First-principles data

formula, case, theory, result
isolated system of one neutral magnesium atom and one neutral lanthanum atom, lowest of the calculated electronic states, scalar-relativistic r2SCAN, energy of the second-lowest electron configuration found relative to the lowest at r = 2.2 Å 0.01 eV; energy of the second-lowest electron configuration found relative to the lowest at r = 2.4 Å 0.10 eV; energy of the second-lowest electron configuration found relative to the lowest at r = 2.6 Å 0.19 eV; energy of the second-lowest electron configuration found relative to the lowest at r = 2.8 Å 0.29 eV
an isolated pair of neutral Li and N atoms, lowest electronic state found, scalar-relativistic r2SCAN, energy of the second-lowest electron configuration found relative to the lowest at r = 1.1 Å 0.25 eV; energy of the second-lowest electron configuration found relative to the lowest at r = 1.4 Å 0.66 eV; energy of the second-lowest electron configuration found relative to the lowest at r = 1.5 Å 0.34 eV
isolated system of one neutral cadmium atom and one neutral hafnium atom, lowest of the calculated electronic states, scalar-relativistic r2SCAN, energy of the second-lowest electron configuration found relative to the lowest at r = 1.6 Å 0.42 eV; energy of the second-lowest electron configuration found relative to the lowest at r = 1.8 Å 0.44 eV; energy of the second-lowest electron configuration found relative to the lowest at r = 2 Å 0.19 eV; energy of the second-lowest electron configuration found relative to the lowest at r = 2.2 Å 0.02 eV; energy of the second-lowest electron configuration found relative to the lowest at r = 2.4 Å 0.17 eV; energy of the second-lowest electron configuration found relative to the lowest at r = 2.6 Å 0.27 eV
isolated neutral Li–Li atom pair, lowest of the calculated electronic states, scalar-relativistic r2SCAN, energy of the second-lowest electron configuration found relative to the lowest at r = 0.05 Å 0.41 eV; energy of the second-lowest electron configuration found relative to the lowest at r = 0.07 Å 0.85 eV; energy of the second-lowest electron configuration found relative to the lowest at r = 0.1 Å 0.77 eV; energy of the second-lowest electron configuration found relative to the lowest at r = 0.125 Å 0.25 eV; energy of the second-lowest electron configuration found relative to the lowest at r = 0.3 Å 0.74 eV; energy of the second-lowest electron configuration found relative to the lowest at r = 0.35 Å 0.48 eV
isolated system of one neutral manganese atom and one neutral nickel atom, lowest of the calculated electronic states, scalar-relativistic r2SCAN, energy of the second-lowest electron configuration found relative to the lowest at r = 1 Å 0.04 eV; energy of the second-lowest electron configuration found relative to the lowest at r = 1.1 Å 0.09 eV; energy of the second-lowest electron configuration found relative to the lowest at r = 1.2 Å 0.28 eV; energy of the second-lowest electron configuration found relative to the lowest at r = 1.3 Å 0.19 eV; energy of the second-lowest electron configuration found relative to the lowest at r = 1.4 Å 0.64 eV; energy of the second-lowest electron configuration found relative to the lowest at r = 1.8 Å 0.92 eV
isolated system of one neutral argon atom and one neutral krypton atom, lowest of the calculated electronic states, scalar-relativistic r2SCAN, energy of the second-lowest electron configuration found relative to the lowest at r = 0.45 Å 0.48 eV; energy of the second-lowest electron configuration found relative to the lowest at r = 0.5 Å 0.32 eV; energy of the second-lowest electron configuration found relative to the lowest at r = 0.6 Å 0.06 eV; energy of the second-lowest electron configuration found relative to the lowest at r = 0.7 Å 0.89 eV; energy of the second-lowest electron configuration found relative to the lowest at r = 0.8 Å 0.76 eV; energy of the second-lowest electron configuration found relative to the lowest at r = 0.9 Å 0.63 eV
isolated system of one neutral calcium atom and one neutral tantalum atom, lowest of the calculated electronic states, scalar-relativistic r2SCAN, energy of the second-lowest electron configuration found relative to the lowest at r = 1.8 Å 0.06 eV; energy of the second-lowest electron configuration found relative to the lowest at r = 2 Å 0.25 eV; energy of the second-lowest electron configuration found relative to the lowest at r = 2.2 Å 0.31 eV; energy of the second-lowest electron configuration found relative to the lowest at r = 2.4 Å 0.23 eV
isolated system of one neutral sodium atom and one neutral argon atom, lowest of the calculated electronic states, scalar-relativistic r2SCAN, energy of the second-lowest electron configuration found relative to the lowest at r = 0.125 Å 0.68 eV; energy of the second-lowest electron configuration found relative to the lowest at r = 0.2 Å 0.98 eV; energy of the second-lowest electron configuration found relative to the lowest at r = 0.25 Å 0.61 eV; energy of the second-lowest electron configuration found relative to the lowest at r = 0.35 Å 0.38 eV; energy of the second-lowest electron configuration found relative to the lowest at r = 0.45 Å 0.40 eV; energy of the second-lowest electron configuration found relative to the lowest at r = 0.5 Å 0.53 eV
isolated system of one neutral cobalt atom and one neutral technetium atom, lowest of the calculated electronic states, scalar-relativistic r2SCAN, energy of the second-lowest electron configuration found relative to the lowest at r = 1.4 Å 0.03 eV; energy of the second-lowest electron configuration found relative to the lowest at r = 1.5 Å 0.08 eV; energy of the second-lowest electron configuration found relative to the lowest at r = 1.6 Å 0.34 eV; energy of the second-lowest electron configuration found relative to the lowest at r = 1.8 Å 0.14 eV; energy of the second-lowest electron configuration found relative to the lowest at r = 2 Å 0.66 eV
isolated system of one neutral iron atom and one neutral platinum atom, lowest of the calculated electronic states, scalar-relativistic r2SCAN, energy of the second-lowest electron configuration found relative to the lowest at r = 1.6 Å 0.80 eV; energy of the second-lowest electron configuration found relative to the lowest at r = 1.8 Å 0.25 eV; energy of the second-lowest electron configuration found relative to the lowest at r = 2 Å 0.17 eV
isolated system of one neutral strontium atom and one neutral gold atom, lowest of the calculated electronic states, scalar-relativistic r2SCAN, energy of the second-lowest electron configuration found relative to the lowest at r = 1.4 Å 0.35 eV; energy of the second-lowest electron configuration found relative to the lowest at r = 1.5 Å 0.15 eV; energy of the second-lowest electron configuration found relative to the lowest at r = 1.6 Å 0.06 eV; energy of the second-lowest electron configuration found relative to the lowest at r = 1.8 Å 0.46 eV; energy of the second-lowest electron configuration found relative to the lowest at r = 2 Å 0.81 eV
isolated system of one neutral iodine atom and one neutral osmium atom, lowest of the calculated electronic states, scalar-relativistic r2SCAN, energy of the second-lowest electron configuration found relative to the lowest at r = 0.4 Å 0.26 eV; energy of the second-lowest electron configuration found relative to the lowest at r = 0.5 Å 0.43 eV; energy of the second-lowest electron configuration found relative to the lowest at r = 0.6 Å 0.58 eV; energy of the second-lowest electron configuration found relative to the lowest at r = 0.7 Å 0.20 eV; energy of the second-lowest electron configuration found relative to the lowest at r = 1.2 Å 0.04 eV; energy of the second-lowest electron configuration found relative to the lowest at r = 1.3 Å 0.55 eV
an isolated pair of neutral Y and I atoms, lowest electronic state found, scalar-relativistic r2SCAN, energy of the second-lowest electron configuration found relative to the lowest at r = 0.35 Å 0.59 eV; energy of the second-lowest electron configuration found relative to the lowest at r = 0.4 Å 0.62 eV; energy of the second-lowest electron configuration found relative to the lowest at r = 0.45 Å 0.85 eV; energy of the second-lowest electron configuration found relative to the lowest at r = 0.5 Å 0.61 eV; energy of the second-lowest electron configuration found relative to the lowest at r = 1.1 Å 0.30 eV; energy of the second-lowest electron configuration found relative to the lowest at r = 1.2 Å 0.66 eV
isolated system of one neutral chlorine atom and one neutral bromine atom, lowest of the calculated electronic states, scalar-relativistic r2SCAN, energy of the second-lowest electron configuration found relative to the lowest at r = 0.25 Å 0.03 eV; energy of the second-lowest electron configuration found relative to the lowest at r = 0.3 Å 0.99 eV; energy of the second-lowest electron configuration found relative to the lowest at r = 0.35 Å 0.69 eV; energy of the second-lowest electron configuration found relative to the lowest at r = 0.4 Å 0.04 eV; energy of the second-lowest electron configuration found relative to the lowest at r = 0.45 Å 0.03 eV; energy of the second-lowest electron configuration found relative to the lowest at r = 0.5 Å 0.15 eV
isolated system of one neutral tellurium atom and one neutral rhenium atom, lowest of the calculated electronic states, scalar-relativistic r2SCAN, energy of the second-lowest electron configuration found relative to the lowest at r = 2.2 Å 0.43 eV; energy of the second-lowest electron configuration found relative to the lowest at r = 2.4 Å 0.67 eV
isolated system of one neutral nickel atom and one neutral tantalum atom, lowest of the calculated electronic states, scalar-relativistic r2SCAN, energy of the second-lowest electron configuration found relative to the lowest at r = 0.4 Å 0.32 eV; energy of the second-lowest electron configuration found relative to the lowest at r = 0.45 Å 0.22 eV; energy of the second-lowest electron configuration found relative to the lowest at r = 0.5 Å 0.48 eV; energy of the second-lowest electron configuration found relative to the lowest at r = 0.7 Å 0.33 eV; energy of the second-lowest electron configuration found relative to the lowest at r = 0.8 Å 0.40 eV; energy of the second-lowest electron configuration found relative to the lowest at r = 0.9 Å 0.46 eV